DFT results

amorphous oxide with a metal composition of In:Ga:Zn = 2:3:1, O atom (of a hydroxyl; neighbours Ga at 1.91 Å (which has 4 O), In at 2.29 Å (6 O), In at 2.52 Å (4 O); H at 0.997 Å; 1.0 Å from the defect) at interstitial H (charge -1; as a hydroxyl; nearest metals Ga at 2.3 Å, Ga at 2.3 Å, Ga at 2.7 Å, In at 2.8 Å and In at 2.9 Å) by HSE06 on r2SCAN geometries (remark: such values missed their lab check; a learned potential made the glass; metals trap two of the electrons, and in HSE06 such forms are almost never as stable as charge +1; the sign means little, as η is near 1) → quadrupole coupling C_Q of ¹⁷O 4.77 MHz, field-gradient asymmetry η 0.99
amorphous oxide with a metal composition of In:Ga:Zn = 1:2:1, O atom (bonded to 2 Ga and 1 Zn; 2.65 Å from the defect) at interstitial H (charge -1; as H on metal; nearest metals Ga at 1.5 Å, Zn at 2.3 Å, Ga at 3.1 Å, Ga at 3.2 Å and Ga at 3.2 Å) by HSE06 on r2SCAN geometries (remark: such values missed their lab check; a learned potential made the glass; usually not the lowest form at this charge) → quadrupole coupling C_Q of ¹⁷O 5.70 MHz
a-GaZnO (Ga:Zn = 5:1), O atom (bonded to 2 Ga and 1 Zn; 3.47 Å from the defect) at an O vacancy with one H 2.2 Å away (charge -1; as H on metal; the missing O was bonded to 2 Ga and 1 Zn; the metals nearest to the vacant site are Ga at 1.4 Å, Ga at 1.6 Å, Zn at 2.4 Å, Ga at 2.7 Å and Zn at 3.1 Å) by HSE06 on r2SCAN geometries (remark: such values missed their lab check; a learned potential made the glass; metals trap two of the electrons; the sign means little, as η is near 1) → quadrupole coupling C_Q of ¹⁷O 4.72 MHz
a-InGaO (In:Ga = 2:1), O atom (bonded to 2 In and 1 Ga at 1.85 to 2.16 Å), undefected host, quenched structure no. 7 by LAK on r2SCAN geometries (remark: such values missed their lab check; a learned potential made the glass) → quadrupole coupling C_Q of ¹⁷O 4.72 MHz
amorphous In-Zn oxide (In:Zn = 1:2), O atom (bonded to 2 In and 2 Zn at 1.97 to 2.25 Å) (the higher in coupling of 2 such), defect-free, quenched sample 4 by r2SCAN with semicore states (remark: such values missed their lab check; a learned potential made the glass) → quadrupole coupling C_Q of ¹⁷O -3.15 MHz
amorphous Ga2O3, O atom (bonded to 3 Ga; 2.38 Å from the defect) at an O vacancy (charge 0; the missing O was bonded to 4 Ga; nearest metals Ga at 1.2 Å, Ga at 1.7 Å, Ga at 2.2 Å, Ga at 2.5 Å and Ga at 3.5 Å) by r2SCAN meta-GGA (remark: such values missed their lab check; a learned potential made the glass; the sign means little, as η is near 1) → quadrupole coupling C_Q of ¹⁷O 5.48 MHz, field-gradient asymmetry η 0.94
a-GaZnO (Ga:Zn = 1:1), O atom (bonded to 1 Ga and 2 Zn; 2.56 Å from the defect) at an O vacancy (charge +2; the missing O was bonded to 2 Ga and 1 Zn; nearest metals Zn at 1.5 Å, Ga at 2.1 Å, Ga at 2.9 Å, Zn at 3.1 Å and Ga at 3.3 Å) by r2SCAN meta-GGA (remark: such values missed their lab check; a learned potential made the glass; includes a lasting rearrangement of the glass) → quadrupole coupling C_Q of ¹⁷O 3.70 MHz, field-gradient asymmetry η 0.45
a-GaZnO (Ga:Zn = 2:1), O atom (bonded to 2 Ga and 2 Zn at 1.86 to 2.24 Å), undefected host, quenched structure no. 3 by LAK on r2SCAN geometries (remark: such values missed their lab check; a learned potential made the glass) → quadrupole coupling C_Q of ¹⁷O 3.23 MHz
amorphous oxide with a metal composition of In:Ga:Zn = 1:3:6, O atom (bonded to 2 In and 2 Zn; 2.61 Å from the defect) at interstitial H (charge -1; as H on metal; nearest metals Zn at 1.6 Å, Zn at 1.8 Å, Ga at 2.5 Å, Zn at 3.1 Å and In at 3.2 Å) by LAK on r2SCAN geometries (remark: such values missed their lab check; a learned potential made the glass; usually not the lowest form at this charge; the sign means little, as η is near 1) → quadrupole coupling C_Q of ¹⁷O -2.42 MHz
a-InZnO (In:Zn = 5:1), O atom (bonded to 3 In at 2.06 to 2.15 Å), undefected host, quenched structure no. 3 by LAK on r2SCAN geometries (remark: such values missed their lab check; a learned potential made the glass) → quadrupole coupling C_Q of ¹⁷O 4.74 MHz
amorphous oxide with a metal composition of In:Ga:Zn = 3:2:1, O atom (bonded to 2 In and 1 Ga; 2.66 Å from the defect) at an O vacancy holding one H (charge -1; as H on metal; the missing O was bonded to 1 In, 2 Ga and 1 Zn; nearest metals Ga at 1.8 Å, In at 1.9 Å, Ga at 2.3 Å, Zn at 2.3 Å and Ga at 3.5 Å) by HSE06 on r2SCAN geometries (remark: such values missed their lab check; a learned potential made the glass; metals trap two of the electrons, and in HSE06 such forms are almost never as stable as charge +1) → quadrupole coupling C_Q of ¹⁷O 5.42 MHz
a-InGaO (In:Ga = 1:5), O atom (bonded to 2 In and 1 Ga; 3.04 Å from the defect) at an O vacancy (charge 0; the missing O was bonded to 1 In and 2 Ga; nearest metals Ga at 1.5 Å, In at 1.8 Å, Ga at 2.3 Å, Ga at 3.2 Å and Ga at 3.4 Å) by LAK on r2SCAN geometries (remark: such values missed their lab check; a learned potential made the glass) → quadrupole coupling C_Q of ¹⁷O 4.02 MHz
amorphous In-Ga-Zn oxide (In:Ga:Zn = 3:1:1), O atom (bonded to 3 In and 1 Zn at 2.07 to 2.22 Å), defect-free, quenched sample 5 by LAK on r2SCAN geometries (remark: such values missed their lab check; a learned potential made the glass) → quadrupole coupling C_Q of ¹⁷O 0.85 MHz